hexagonal Mg₂PdAl in #194, (0001) facet, 8.6 Å thick layer | v2-sregTM | theoretical band gap: 0.00 eV
rhombohedral InAu₂Sb in #166, (112̄0) facet, 4.2 Å thick layer | HISS | theoretical band gap: 0.00 eV
Fr2NaFeCl6 in Fm-3m | HSE | theoretical band gap: 3.13 eV
Tl5BiTe4 in C2/m, (100) surface, 9.6 Å film | HSE | theoretical band gap: 0.90 eV
Cr₄Al, (110)-oriented film, t_film ≈ 9 Å, surface ∥ parent {310}_cubic, outermost Cr → Mo | GGA-PBEsol | theoretical band gap: 0.00 eV
CaPtPdGe2 in I-4m2 | HSE12 | theoretical band gap: 0.00 eV
triclinic Ag₅In₂Sn₂ in #2, (001) facet, 11.2 Å thick layer | optPBE-vdW | theoretical band gap: 0.00 eV
LaCoNiAs2, (100) film, about 8 Å thick | PBEsol+DMFT | theoretical band gap: 0.00 eV
monoclinic Ga₄Al₆P₂Sb₃As₅ in #5 | HSE03 | theoretical band gap: 1.47 eV
Cu₈Sb, (110)-oriented film, approximately 11 Å thick, with Au on the outermost Cu sites | HISS | theoretical band gap: 0.00 eV
orthorhombic MgHgS₂ in #26, (010) facet, 21.0 Å thick layer | HSEsol | theoretical band gap: 2.24 eV
CuAsO4 in I41md, (110) surface, 6.7 Å film | HSE | theoretical band gap: 1.47 eV
orthorhombic Ta₃NbAu₂ in #42 | v2-sregTM | theoretical band gap: 0.00 eV
monoclinic Ti₄MoBi in #12, (110) facet, 12.9 Å thick layer | HSEsol | theoretical band gap: 0.00 eV
In₅Ge, (010)-oriented film, approximately 8 Å thick, with Ga on the outermost In sites | r²SCAN | theoretical band gap: 0.00 eV
Sc4Cu4Al4In3Sn in Immm | HSE | theoretical band gap: 0.00 eV
AsSb4P in Cm | HSE06+D3(BJ) | theoretical band gap: 0.45 eV
Ti6CuTe2 in P-62m, (10-10) surface, 12.2 Å film | HSE | theoretical band gap: 0.00 eV
orthorhombic VRu₃ in #63 | HSE | theoretical band gap: 0.00 eV
orthorhombic GaO in #71, (010) facet, 6.0 Å thick layer | r2SCAN+D3(BJ) | theoretical band gap: 2.65 eV
WO2 in Fddd | HSE | theoretical band gap: 0.00 eV
orthorhombic Rb₄IBr₃F₄ in #38 | HSE | theoretical band gap: 3.31 eV
tetragonal Sr₃Mg₄La in #123 | vdW-DF-cx | theoretical band gap: 0.00 eV
monoclinic Bi₂Sb₂S₃Te₃ in #6 | r2SCAN+D3(BJ) | theoretical band gap: 0.47 eV
InGa3Se3S in Pm | r2SCAN+D3(BJ) | theoretical band gap: 1.35 eV
W3Cr in Fm-3m | SCAN+rVV10 | theoretical band gap: 0.00 eV
rhombohedral Al in #166, (112̄0) facet, 11.4 Å thick layer | HISS | theoretical band gap: 0.00 eV; vs observed: bulk Al (Fm-3m): band gap = 0 eV (a metal, no gap)
triclinic Mg₃CdTi₄N₈ in #1 | HSE | theoretical band gap: 3.27 eV
NbMnIrAl in F-43m, (110) surface, 6.4 Å film | HSE | theoretical band gap: 0.00 eV
tetragonal CaMgPt₂Al in #119, (100) facet, 8.2 Å thick layer | HSE | theoretical band gap: 0.00 eV
orthorhombic Sr₂InAs₂ in #36 | HSE | theoretical band gap: 0.00 eV
LaPt4Ga6 in P-6m2 | LDA | theoretical band gap: 0.00 eV